Calculations on the (001) surface plane of Sr3Hf2O7 (Ccce) (top layer 2 O, then Sr3Hf2O3, from the bulk band edges) with r²SCAN yield a conduction band minimum below the vacuum level of 1.25 eV.
Calculations on the (001) surface plane of Y2OS2 (P2_1/c) (top layer S, then S and O, from the bulk band edges) with HSE06 yield an ionization potential (IP) of 6.78 eV.
Calculations on the (111) surface plane of A15 Nb3Al (Pm-3n) (top layer a half-occupied layer of Al, then 3 Nb) with r²SCAN yield a direction-averaged surface stress (tensile positive) of 1.1 N/m.
With r²SCAN, we obtain for the (001) surface plane of Ti3Ni4Sb4 (I-42m) (top layer 2 Ni, then Sb, from the bulk band edges) an ionization potential (IP) of 4.43 eV.
With HSE06, we obtain for the (111) surface plane of half-Heusler TiIrSb (top layer Sb, then Ir, from the bulk band edges) a conduction band minimum below the vacuum level of 3.28 eV.
Calculations on the Mg-Mg pair (Mg_Si–Mg_Si) in beta-Si3N4 with r²SCAN (remark: the host may rearrange around Mg_Si–Mg_Si(0); the host may rearrange around Mg_Si–Mg_Si(-1)) yield a (0/-) acceptor level above the valence band of 0.61 eV.
With r²SCAN+rVV10 with HSE06 band edges, we obtain for Cl on S's site in GaS (P-6m2) (site 2i at 2/3 1/3 0.15, in the growth that favours it most) a formation energy at the VBM for charge state +1 of -0.07 eV, a formation energy at the VBM for charge state 0 of 1.54 eV and a formation energy at the VBM for charge state -1 of 3.23 eV.
Calculations on the (10-11) surface plane of SrNi2F6 (P-31m) (top layer F, then F and Ni) with r²SCAN+U yield a specific surface energy of 0.60 J m⁻².
Calculations on S on O's site next to S on O's site in alpha-quartz SiO2 (P3221) with HSE06 yield a (2+/+) double donor level above the valence band of 1.58 eV, a (2+/+) double donor level below the conduction band of 6.21 eV, a (+/0) donor level above the valence band of 2.26 eV and a (+/0) donor level below the conduction band of 5.52 eV.
Calculations on the (110) surface plane of CrNiB3 (Cmcm) (top layer a half-occupied layer of Cr, then a half-occupied layer of Cr and Ni) with r²SCAN yield a direction-averaged surface stress (tensile positive) of -0.4 N/m.
With r²SCAN, we obtain for the (101) surface plane of Ta2Ru (I4/mmm) (top layer a half-occupied layer of Ru, then Ta) a direction-averaged surface stress (tensile positive) of 3.1 N/m.
With r²SCAN with HSE06 band edges, we obtain for Eu on Ga's site in CuPt-ordered GaAlAs2 (R3m) (remark: further charges may be stable) a zero-phonon line energy E_ZPL for capture of a hole by the defect with charge -1 of 1.00 eV, a relaxation energy E_rel (hole capture, initial charge -1) of 0.15 eV, an average vibrational quantum for hole capture by a center of charge -1 of 19 meV, a classical barrier for nonradiative hole capture in charge state -1 of 1.21 eV, a vertical emission energy for radiative hole capture by the -1 state of 0.85 eV and an emission FWHM at 300 K for hole capture in charge state -1 of 0.21 eV.
With r²SCAN with HSE06 band edges, we obtain for F on O's site in BaCa(CO3)2 (P21/m) (site 2e at 0.64 0.25 0.51) (remark: further charges may be stable) a zero-phonon line energy E_ZPL for capture of a hole by the defect with charge -1 of 3.40 eV, a relaxation energy E_rel (hole capture, initial charge -1) of 1.91 eV, an average vibrational quantum for hole capture by a center of charge -1 of 93 meV, a classical barrier for nonradiative hole capture in charge state -1 of 0.29 eV, a vertical emission energy for radiative hole capture by the -1 state of 1.49 eV and an emission FWHM at 300 K for hole capture in charge state -1 of 1.02 eV.
Calculations on the (110) surface plane of Sr6Pt(CN2)2N3 (P2_12_12) (top layer Sr, then N, Sr, N and 2 N, from the bulk band edges) with r²SCAN yield an ionization potential (IP) of 2.11 eV.
With r²SCAN+rVV10 with HSE06 band edges, we obtain for a substitutional N impurity at the Se site in rock-salt CaSe (Fm-3m) a zero-phonon transition energy for electron capture by the q = 0 defect of 2.12 eV, a relaxation energy for electron capture in charge state 0 of 0.90 eV, a mean phonon energy ħω for electron capture at q = 0 of 25 meV, a S (Huang–Rhys, lower bound) for e⁻ capture at q = 0 of 36.3, a classical nonradiative multiphonon (NMP) barrier for electron capture in charge state 0 of 0.41 eV and an emission peak energy for radiative electron capture in charge state 0 of 1.22 eV.
Calculations on Mg_i diffusion in garnet Y3Al5O12 (Ia-3d) (charge state +2) with HSE06 yield a migration barrier for 3D diffusion of 0.94 eV.
With HSE06, we obtain for Al on Hf's site next to La on Hf's site in monoclinic HfO2 (P21/c) (remark: shallow levels aren't counted) a minimum stable charge of -2 e.
With r²SCAN, we obtain for the (20-1) surface plane of NiRh2Se4 (C2/m) (top layer Se, then Rh, Se and Ni) a work function Φ of 5.23 eV.
With r²SCAN+rVV10 with HSE06 band edges, we obtain for Sb on Te's site in Ga2Te3 (Cc) (site 4a at 0.17 0.08 0.39, in the growth that favours it most) a formation energy at the VBM for charge state 0 of 1.14 eV and a formation energy at the VBM for charge state -1 of 1.17 eV.
With HSE06, we obtain for the (110) surface plane of Cu2ZnSnS4 (Pmn2_1) (top layer S, then Zn, from the bulk band edges) a conduction band minimum below the vacuum level of 4.29 eV.
Calculations on the (10-2) surface plane of BiScS3 (P2_1/m) (top layer S (out of ScS), then BiS, Sc (out of ScS) and S, from the bulk band edges) with HSE06 yield an ionization potential (IP) of 6.34 eV.
With HSE06, we obtain for the (110) surface plane of Cd3BeTe4 (I-42m) (top layer CdBeTe2, then Te, from the bulk band edges) an ionization potential (IP) of 5.77 eV.
With r²SCAN+rVV10, we obtain for the (10-1) surface plane of Se2O5 (P2_1/c) (top layer a half-occupied layer of O, then O, O, SeO, a half-occupied layer of O and Se, from the bulk band edges) an ionization potential (IP) of 8.82 eV.
With r²SCAN, we obtain for the (211) surface plane of Fe7Pt (Im-3m) (top layer a half-occupied layer of Fe, then Fe3Pt) a direction-averaged surface stress (tensile positive) of 1.8 N/m.